{"formula": "CsPbRh3S2", "sg": "R-3m", "xc": "PBEsol", "degree of current spin polarization (negative when minority-spin dominated) [%]": 0.0, "ratio of the second-smallest to the smallest plasma frequency": 4.5}
{"formula": "Ba4Ge", "sg": "Im-3m", "xc": "a learned potential, on a structure that the potential relaxed and DFT didn't", "volume of the MLFF-optimized structure without DFT optimization [Å³/atom]": 49.21, "MLIP formation energy (MLIP-relaxed structure, no DFT relaxation) [eV atom⁻¹]": -0.149, "MLIP energy above competing phases (MLIP-relaxed structure, no DFT relaxation) [meV per atom]": 202}
{"formula": "K2TiMoO6", "sg": "P4mm", "xc": "r²SCAN", "density ρ [g/cc]": 4.16, "cohesive energy Ec [eV atom⁻¹]": 5.44}
{"formula": "TlLaGeS4", "sg": "P21", "xc": "HSE06", "calculated band gap [eV]": 3.1}
{"formula": "ytterbium disilicide (YbSi2)", "sg": "P6/mmm", "xc": "r²SCAN", "magnetic moment [μ_B/atom]": 0.0}
{"formula": "Th2Ag2TlPb", "sg": "P3m1", "xc": "isotropic Eliashberg theory in PBEsol", "isotropic Migdal–Eliashberg critical temperature [K]": 0.1}
{"formula": "BeCuIrPt", "sg": "P4/nmm", "xc": "r²SCAN", "r2SCAN electron-phonon resistivity at 300 K in the lowest-resistivity direction [μΩ cm]": 8.86, "resistivity anisotropy ρ_max/ρ_min (r2SCAN)": 1.94, "Ziman resistivity ρe-ph at T = 77 K (r²SCAN) [μΩ cm]": 1.85, "r2SCAN phonon-limited TCR at 300 K [% per K]": 0.363, "r2SCAN Drude scattering time τ at 300 K [fs]": 10.7, "ħω_p (r²SCAN) [eV]": 6.59}
{"formula": "AgBiLi2Se3", "sg": "Cc", "xc": "DD-RSH-CAM with spin-orbit coupling", "calculated bandgap difference (lowest direct − fundamental, DD-RSH-CAM) [eV]": 0.24}